First-principles data

Crystal, Case, Theory, Remark, Asymptotic reaction energy (separated reactants to separated products) [eV]
near-interface Si dangling bond with one Ge and two Si back-bonds at SiO2-covered Si0.5Ge0.5(001) strained to Si, "0.8 Å into the Si0.5Ge0.5 from interface 2, total charge 0, reaction: Si• + HCl → Si-Cl + H", RPBE, one path at one site in one model; not checked against measurements, 1.80
"near-interface dangling-bond defect on a Si atom bonded to three O atoms, in SiO2 on (001) silicon (model 3)", "3.6 Å into the amorphous SiO2 from interface 2, total charge 0, reaction: Si• + HF → Si-F + H", HSE06, one path at one site in one model; not checked against measurements, -0.99
N-Si2 dangling bond near the polar GaN/Si3N4 interfaces, "2.7 Å into the amorphous Si3N4 from interface 1, the Ga face, (0001), of GaN against Si3N4, total charge 0, reaction: N• + H2 → N-H + H", r2SCAN, one path at one site in one model; not checked against measurements, 0.04
arsenic dangling bond with two Ga and one In back-bond neighbors near the interface between Al2O3 and In0.5Ga0.5As(110), "1.0 Å into the In0.5Ga0.5As from interface 1, the upper (110) face of In0.5Ga0.5As against Al2O3, total charge 0, reaction: As• + HCl → As-Cl + H", HISS, one path at one site in one model; may include a change elsewhere in the stack; not checked against measurements, 1.69